{"compound": "In₂AsSb", "space_group": "Pm, #6", "system": "P substitutional on Sb (site 3 of 3), 1 in every 6 substituted", "method": "LDA", "remark": "doubtful: it includes the strain energy of another functional's geometry", "energy of substitution [eV]": -0.19}
{"compound": "wurtz-stannite Ag₂CdSiS₄", "system": "As substitutional on Cd, 1 in every 4 substituted", "method": "r2SCAN+D3(BJ)", "remark": "doubtful: it includes the strain energy of another functional's geometry", "energy of substitution [eV]": 2.82}
{"compound": "intermetallic MgLaPd₂Ga", "space_group": "I-4m2, #119", "system": "Ge substitutional on Ga, 1 in every 5 substituted", "method": "GGA-PBEsol", "energy of substitution [eV]": 0.04}
{"compound": "MgCdZnSe3", "space_group": "Imm2", "system": "Fe substituting for Zn, 1 in 5", "method": "r2SCAN+rVV10", "remark": "doubtful: it includes the strain energy of another functional's geometry", "energy of substitution [eV]": 1.17}